{"compound": "gallium mononitride", "system": "Li_Ga-S_N pair, ground-state structure at each charge state q", "method": "HSE06", "remark": "not checked against measurements", "change in formation energy at a hydrostatic volume change of -1.5% (charge -1, Fermi level at the valence band top) [meV]": 201, "change in formation energy at a hydrostatic volume change of +1.5% (charge -1, Fermi level at the valence band top) [meV]": -204, "change in formation energy at -2% biaxial strain in the (001) plane (charge -1, Fermi level at the valence band top) [meV]": 314, "change in formation energy at +2% biaxial strain in the (001) plane (charge -1, Fermi level at the valence band top) [meV]": -502, "change in formation energy at -1% strain under uniaxial stress along [100] in the most favourable orientation (charge -1, Fermi level at the valence band top) [meV]": 15, "change in formation energy at +1% strain under uniaxial stress along [100] in the most favourable orientation (charge -1, Fermi level at the valence band top) [meV]": -104}
{"compound": "monoclinic HfO2", "space_group": "P21/c", "system": "Ba on Hf's site next to interstitial Li, in its lowest form at each charge", "method": "HSE06", "remark": "not checked against measurements", "change in formation energy at a hydrostatic volume change of -1.5% (charge -1, Fermi level at the valence band top) [meV]": 494, "change in formation energy at a hydrostatic volume change of +1.5% (charge -1, Fermi level at the valence band top) [meV]": -495, "change in formation energy at -2% biaxial strain in the (001) plane (charge -1, Fermi level at the valence band top) [meV]": 825, "change in formation energy at -1% strain under uniaxial stress along [100] (charge -1, Fermi level at the valence band top) [meV]": 181, "change in formation energy at +1% strain under uniaxial stress along [100] (charge -1, Fermi level at the valence band top) [meV]": -194}
{"compound": "cubic calcium difluoride", "space_group": "Fm-3m", "system": "Na_Ca-Vac_F pair, ground-state structure at each charge state q", "method": "HSE06", "remark": "the supercell may bias an open shell's anisotropy; not checked against measurements", "change in formation energy at a hydrostatic volume change of -1.5% (charge +1, Fermi level at the valence band top) [meV]": 10, "change in formation energy at a hydrostatic volume change of +1.5% (charge +1, Fermi level at the valence band top) [meV]": -18, "change in formation energy at -2% biaxial strain in the (001) plane in the most favourable orientation (charge +1, Fermi level at the valence band top) [meV]": 0, "change in formation energy at +2% biaxial strain in the (001) plane in the most favourable orientation (charge +1, Fermi level at the valence band top) [meV]": -40, "change in formation energy at -1% strain under uniaxial stress along [110] in the most favourable orientation (charge +1, Fermi level at the valence band top) [meV]": -7, "change in formation energy at +1% strain under uniaxial stress along [110] in the most favourable orientation (charge +1, Fermi level at the valence band top) [meV]": -7}
{"compound": "zinc-blende boron nitride", "system": "Si_B-Si_B pair, ground-state structure at each charge state q", "method": "HSE06", "remark": "the pair may not be bound; not checked against measurements", "change in formation energy at a hydrostatic volume change of -1.5% (charge +2, Fermi level at the valence band top) [meV]": 535, "change in formation energy at a hydrostatic volume change of +1.5% (charge +2, Fermi level at the valence band top) [meV]": -519, "change in formation energy at -2% biaxial strain in the (001) plane in the most favourable orientation (charge +2, Fermi level at the valence band top) [meV]": 1317, "change in formation energy at +2% biaxial strain in the (001) plane in the most favourable orientation (charge +2, Fermi level at the valence band top) [meV]": -716, "change in formation energy at -1% strain under uniaxial stress along [110] in the most favourable orientation (charge +2, Fermi level at the valence band top) [meV]": 381, "change in formation energy at +1% strain under uniaxial stress along [110] in the most favourable orientation (charge +2, Fermi level at the valence band top) [meV]": -180}
{"compound": "zinc-blende Si0.5Ge0.5", "space_group": "F-43m", "system": "W_Si, ordered phase of the alloy, minimum-energy defect configuration at each q", "method": "HSE06", "remark": "the same atoms are lower as another defect; the spin is unsure; not checked against measurements", "change in formation energy at a hydrostatic volume change of -1.5% (charge -1, Fermi level at the valence band top) [meV]": 54, "change in formation energy at a hydrostatic volume change of +1.5% (charge -1, Fermi level at the valence band top) [meV]": -53, "change in formation energy at -1% strain under uniaxial stress along [110] in the most favourable orientation (charge -1, Fermi level at the valence band top) [meV]": -63, "change in formation energy at +1% strain under uniaxial stress along [110] in the most favourable orientation (charge -1, Fermi level at the valence band top) [meV]": -74}
{"compound": "hexagonal La2O3", "space_group": "P-3m1", "system": "F on O's site next to Hf on La's site, in its lowest form at each charge", "method": "HSE06", "remark": "the supercell may bias an open shell's anisotropy; unreliable, as a carrier is only weakly bound; not checked against measurements", "change in formation energy at a hydrostatic volume change of -1.5% (charge +1, Fermi level at the valence band top) [meV]": -20, "change in formation energy at a hydrostatic volume change of +1.5% (charge +1, Fermi level at the valence band top) [meV]": 1, "change in formation energy at -2% biaxial strain in the (001) plane (charge +1, Fermi level at the valence band top) [meV]": -48, "change in formation energy at +2% biaxial strain in the (001) plane (charge +1, Fermi level at the valence band top) [meV]": 96, "change in formation energy at -1% strain under uniaxial stress along [100] in the most favourable orientation (charge +1, Fermi level at the valence band top) [meV]": -9, "change in formation energy at +1% strain under uniaxial stress along [100] in the most favourable orientation (charge +1, Fermi level at the valence band top) [meV]": -37}
{"compound": "4H-carborundum", "space_group": "P6_3mc", "system": "vanadium on the Si site neighboring a C vacancy defect, ground-state structure at each charge state q", "method": "HSE06", "remark": "not checked against measurements", "change in formation energy at a hydrostatic volume change of -1.5% (charge +1, Fermi level at the valence band top) [meV]": 0, "change in formation energy at a hydrostatic volume change of +1.5% (charge +1, Fermi level at the valence band top) [meV]": -13, "change in formation energy at -2% biaxial strain in the (001) plane (charge +1, Fermi level at the valence band top) [meV]": 50, "change in formation energy at +2% biaxial strain in the (001) plane (charge +1, Fermi level at the valence band top) [meV]": -51, "change in formation energy at -1% strain under uniaxial stress along [100] in the most favourable orientation (charge +1, Fermi level at the valence band top) [meV]": 66, "change in formation energy at +1% strain under uniaxial stress along [100] in the most favourable orientation (charge +1, Fermi level at the valence band top) [meV]": 12}
{"compound": "aluminium arsenide", "system": "O_As-Vac_Al pair, ground-state structure at each charge state q", "method": "HSE06", "remark": "not checked against measurements", "change in formation energy at a hydrostatic volume change of -1.5% (charge -2, Fermi level at the valence band top) [meV]": -255, "change in formation energy at a hydrostatic volume change of +1.5% (charge -2, Fermi level at the valence band top) [meV]": 232, "change in formation energy at -2% biaxial strain in the (001) plane in the most favourable orientation (charge -2, Fermi level at the valence band top) [meV]": -546, "change in formation energy at +2% biaxial strain in the (001) plane in the most favourable orientation (charge -2, Fermi level at the valence band top) [meV]": 37, "change in formation energy at -1% strain under uniaxial stress along [110] in the most favourable orientation (charge -2, Fermi level at the valence band top) [meV]": -242, "change in formation energy at +1% strain under uniaxial stress along [110] in the most favourable orientation (charge -2, Fermi level at the valence band top) [meV]": -16}
{"compound": "sinoite (disilicon dinitride oxide)", "system": "Al_Si-H_i pair, ground-state structure at each charge state q", "method": "HSE06", "remark": "not checked against measurements", "change in formation energy at a hydrostatic volume change of -1.5% (charge 0) [meV]": 53, "change in formation energy at a hydrostatic volume change of +1.5% (charge 0) [meV]": -68, "change in formation energy at -2% biaxial strain in the (001) plane (charge 0) [meV]": 81, "change in formation energy at +2% biaxial strain in the (001) plane (charge 0) [meV]": -200, "change in formation energy at -1% strain under uniaxial stress along [100] (charge 0) [meV]": 29, "change in formation energy at +1% strain under uniaxial stress along [100] (charge 0) [meV]": -37}
{"compound": "β-trisilicon tetranitride", "system": "Ge_Si-Vac_N pair, ground-state structure at each charge state q", "method": "HSE06", "remark": "not checked against measurements", "change in formation energy at a hydrostatic volume change of -1.5% (charge -1, Fermi level at the valence band top) [meV]": 11, "change in formation energy at a hydrostatic volume change of +1.5% (charge -1, Fermi level at the valence band top) [meV]": -25, "change in formation energy at -2% biaxial strain in the (001) plane (charge -1, Fermi level at the valence band top) [meV]": -388, "change in formation energy at -1% strain under uniaxial stress along [100] in the most favourable orientation (charge -1, Fermi level at the valence band top) [meV]": -106, "change in formation energy at +1% strain under uniaxial stress along [100] in the most favourable orientation (charge -1, Fermi level at the valence band top) [meV]": -6}
{"compound": "columbium", "system": "Mo_Nb", "method": "PBEsol", "remark": "this method makes the host too soft in shear; a doubtful electronic state; this method missed its lab check", "change in formation energy at a hydrostatic volume change of -1.5% [meV]": -44, "change in formation energy at a hydrostatic volume change of +1.5% [meV]": 44, "change in formation energy at -2% biaxial strain in the (110) plane [meV]": -26, "change in formation energy at +2% biaxial strain in the (110) plane [meV]": 31, "change in formation energy at -1% strain under uniaxial stress along [100] [meV]": -9, "change in formation energy at +1% strain under uniaxial stress along [100] [meV]": 9}
{"compound": "zinc-blende ZnSe", "space_group": "F-43m", "system": "Cl on Se's site next to In on Zn's site, in its lowest form at each charge", "method": "HSE06", "remark": "not checked against measurements", "change in formation energy at a hydrostatic volume change of -1.5% (charge 0) [meV]": 70, "change in formation energy at a hydrostatic volume change of +1.5% (charge 0) [meV]": -76, "change in formation energy at -2% biaxial strain in the (001) plane in the most favourable orientation (charge 0) [meV]": -93, "change in formation energy at +2% biaxial strain in the (001) plane in the most favourable orientation (charge 0) [meV]": -157, "change in formation energy at -1% strain under uniaxial stress along [110] in the most favourable orientation (charge 0) [meV]": -55, "change in formation energy at +1% strain under uniaxial stress along [110] in the most favourable orientation (charge 0) [meV]": -48}